Simulation summary

[PET-MAD-S 1.6 (machine-learned potential)] Ga2Al2N3Sb (space group Pm, #6), biaxially strained by -1.5% in the (001) plane: volume per atom = 14.4 Å³/atom
[revPBE] W8CoPtSi2 (space group P422): D(E) averaged from about 0.4 eV below to about 0.4 eV above E_F = 0.516 states/eV per atom
[PBE] wurtzite ZnSe (space group P63mc), +1.2% biaxial strain in the (10-10) plane: c lattice constant = 6.732 Å, density ρ = 4.999 g/cm³, mean nearest-neighbour (NN) spacing = 2.486 Å, minimum distance from Se to its nearest neighbors = 2.486 Å, longest Se–X distance (X = first-shell neighbor) = 2.510 Å, (10-10) out-of-plane strain = -0.905 %; vs observed: unstrained ZnSe (wurtzite, P63mc): a = 3.996, c = 6.55 Å, density = 5.28 g/cm³
[SevenNet-0 (machine-learned potential)] NaTlSb2Se4 (space group C2/m), +1% uniaxial strain along [001] (remark: without LO-TO splitting): highest phonon wavenumber at q = 0 (without LO–TO splitting) = 165 1/cm
[LDA] K2NiF4-type Sr2ZrO4, -1.6% uniaxial deformation along [001] (remark: doubtful): hole effective mass m_h* harmonically averaged over directions = 1.458 m0
[PBE+U] Ba5V2Cr3O14 (space group P3m1, #156): largest local magnetic moment (spin contribution) = 2.870 Bohr magnetons
[HSE06] Sr2ZrTiO6 (space group Amm2, #38): calculated direct gap E_g,dir = 4.591 eV
[rSCAN] rock-salt GeC (space group Fm-3m): D(E) averaged from about 0.2 eV below to about 0.2 eV above E_F = 0.388 states/eV per atom, average electron speed at the Fermi level = 7.094 10⁵ m/s, total energy with respect to the P63mc structure = 919.3 meV per atom